{"formula": "indium zinc oxide (amorphous, 1 In per 3 Zn)", "case": "O atom (bonded to 4 Zn; 3.55 Å from the defect) at an O vacancy (charge +2; the missing O was bonded to 1 In and 3 Zn; nearest metals Zn at 2.3 Å, Zn at 2.3 Å, Zn at 2.5 Å, In at 2.5 Å and Zn at 3.1 Å)", "xc": "HSE06 on r2SCAN geometries", "remark": "such values missed their lab check; a learned potential made the glass; includes a lasting rearrangement of the glass; the sign means little, as η is near 1", "¹⁷O NMR quadrupolar coupling parameter C_Q [MHz]": -2.22}